First-principles data

compound	space group	case	theory	remark	result
hexagonal Ga₃CoTi₂	P6₃/mmc	(10-10)-oriented surface, 13.0 Å thick film	HISS	-	D(E) averaged from about 0.2 eV below to about 0.2 eV above EF 0.250 states/eV per atom; degree of spin polarisation around EF 3.92 %; maximum local spin moment 1.674 Bohr magnetons
tetragonal Ir₄Sc₂Mg₂B	I4/mmm	(101)-oriented surface, 4.7 Å thick film	DFT (PBEsol)	-	D(E) averaged from about 0.2 eV below to about 0.2 eV above EF 0.596 states/eV per atom
Al₃Mn₄	-	(001) surface slab, t_film ≈ 10 Å, surface ∥ parent {100}_cubic, outermost Al → In	TASK	-	D(E) averaged from about 0.2 eV below to about 0.2 eV above EF 0.545 states/eV per atom; degree of spin polarisation around EF -26.59 %; maximum local spin moment 3.427 Bohr magnetons
Hf2Co6B	-	(111) film, about 9 Å thick (on the ordered crystal's own axes)	r2SCAN meta-GGA	-	D(E) averaged from about 0.2 eV below to about 0.2 eV above EF 0.587 states/eV per atom; degree of spin polarisation around EF -59.29 %; maximum local spin moment 1.284 Bohr magnetons
Y2Zn6Ge3	P-62m	(10-10) surface, 19.4 Å film	SG4	-	D(E) averaged from about 0.2 eV below to about 0.2 eV above EF 0.298 states/eV per atom
tetragonal ZnAuSrSi₂	I-4m2	-	r2SCAN+SOC	-	D(E) averaged from about 0.2 eV below to about 0.2 eV above EF 0.223 states/eV per atom
Ru2CoNi	P-6m2	(11-20) surface, 7.8 Å film	OFR2	-	D(E) averaged from about 0.2 eV below to about 0.2 eV above EF 1.322 states/eV per atom; degree of spin polarisation around EF -10.29 %; maximum local spin moment 1.710 Bohr magnetons
tetragonal AlW₂V₃	P4/mmm	(110)-oriented surface, 8.8 Å thick film	HSE06 hybrid DFT	-	D(E) averaged from about 0.2 eV below to about 0.2 eV above EF 0.632 states/eV per atom
hexagonal AgZr₂Sc₆	P-62m	(10-10)-oriented surface, 21.8 Å thick film	r2SCAN meta-GGA	-	D(E) averaged from about 0.2 eV below to about 0.2 eV above EF 1.302 states/eV per atom
orthorhombic Zr₃GeO	Cmcm	(110)-oriented surface, 13.4 Å thick film	DFT (PBEsol)	-	D(E) averaged from about 0.2 eV below to about 0.2 eV above EF 0.664 states/eV per atom
rhombohedral Sn₆AuNi₃	R-3m	(11-20)-oriented surface, 8.5 Å thick film	v2-sregTM	-	D(E) averaged from about 0.2 eV below to about 0.2 eV above EF 0.455 states/eV per atom
HfNb2Si2	P4/mbm	(100) surface, 6.8 Å film	HSE06 hybrid DFT	-	D(E) averaged from about 0.2 eV below to about 0.2 eV above EF 0.761 states/eV per atom
tetragonal Cu₄Pt₅	I4/mmm	(100)-oriented surface, 12.1 Å thick film	HSE06 hybrid DFT	-	D(E) averaged from about 0.2 eV below to about 0.2 eV above EF 0.491 states/eV per atom
hexagonal ZnYMg	P-62m	(10-10)-oriented surface, 12.9 Å thick film	vdW-DF3-opt2	-	D(E) averaged from about 0.2 eV below to about 0.2 eV above EF 0.984 states/eV per atom
rhombohedral Ni₃Pd₂Co₃	R3m	(11-20)-oriented surface, 6.4 Å thick film	N12	-	D(E) averaged from about 0.2 eV below to about 0.2 eV above EF 1.361 states/eV per atom; degree of spin polarisation around EF -72.69 %; maximum local spin moment 1.820 Bohr magnetons
Sc3Ag2Ga4	C2/m	(001) surface, 7.3 Å film	DFT (PBEsol)	-	D(E) averaged from about 0.2 eV below to about 0.2 eV above EF 0.687 states/eV per atom
HfCuGe2	P4/nmm	-	DFT (PBEsol)	-	D(E) averaged from about 0.2 eV below to about 0.2 eV above EF 0.393 states/eV per atom
tetragonal Zn₈Ir	I4/mmm	-	vdW-DF-cx	-	D(E) averaged from about 0.2 eV below to about 0.2 eV above EF 0.288 states/eV per atom
FeCo2	C2/m	(001) surface, 7.9 Å film	HISS	-	D(E) averaged from about 0.2 eV below to about 0.2 eV above EF 0.164 states/eV per atom; degree of spin polarisation around EF 21.70 %; maximum local spin moment 3.275 Bohr magnetons
orthorhombic GaNi₂Ca₂C	Immm	-	TASK	-	D(E) averaged from about 0.2 eV below to about 0.2 eV above EF 0.391 states/eV per atom
tetragonal AlCuCoTa	P4mm	(110)-oriented surface, 4.0 Å thick film	DFT (PBEsol)	-	D(E) averaged from about 0.2 eV below to about 0.2 eV above EF 0.930 states/eV per atom
MgPtIn	F-43m	(110) surface, 11.1 Å film	DFT (PBEsol)	-	D(E) averaged from about 0.2 eV below to about 0.2 eV above EF 0.485 states/eV per atom
MgTbNi	Cmcm	-	HSE06 hybrid DFT	-	D(E) averaged from about 0.2 eV below to about 0.2 eV above EF 0.496 states/eV per atom; degree of spin polarisation around EF -1.73 %; maximum local spin moment 6.093 Bohr magnetons
monoclinic Sc₄STe₅	C2/m	-	MS-B86bl	-	D(E) averaged from about 0.2 eV below to about 0.2 eV above EF 0.172 states/eV per atom
hexagonal SnNi₂Zr	P6₃/mmc	-	HSEsol	-	D(E) averaged from about 0.2 eV below to about 0.2 eV above EF 0.522 states/eV per atom
rhombohedral Cu₄BaP₂	R-3m	(10-11)-oriented surface, 3.4 Å thick film	r2SCAN+SOC	-	D(E) averaged from about 0.2 eV below to about 0.2 eV above EF 0.371 states/eV per atom
trigonal SnInPt₄Ba₂	P-3m1	(10-10)-oriented surface, 8.0 Å thick film	r2SCAN+SOC	doubtful	D(E) averaged from about 0.2 eV below to about 0.2 eV above EF 0.381 states/eV per atom
tetragonal CuPdSrGe₂	I-4m2	(100)-oriented surface, 6.5 Å thick film	DFT-LDA	-	D(E) averaged from about 0.2 eV below to about 0.2 eV above EF 0.661 states/eV per atom
NiRu₃Y₄	-	(100) surface slab, t_film ≈ 7 Å, surface ∥ parent {110}_cubic, outermost Ni → Pt	r2SCAN meta-GGA	-	D(E) averaged from about 0.2 eV below to about 0.2 eV above EF 0.927 states/eV per atom
Mg4Pt2GaGe	-	(11-20) film, about 11 Å thick (on the ordered crystal's own axes), with Ag for the outermost Mg	DFT (PBEsol)	doubtful	D(E) averaged from about 0.2 eV below to about 0.2 eV above EF 0.475 states/eV per atom
monoclinic VNbTa₃	C2/m	(010)-oriented surface, 6.8 Å thick film	r2SCAN meta-GGA	-	D(E) averaged from about 0.2 eV below to about 0.2 eV above EF 1.327 states/eV per atom
tetragonal GaNi₂Mg	P4/mmm	(110)-oriented surface, 4.1 Å thick film	HSE06 hybrid DFT	doubtful	D(E) averaged from about 0.2 eV below to about 0.2 eV above EF 0.528 states/eV per atom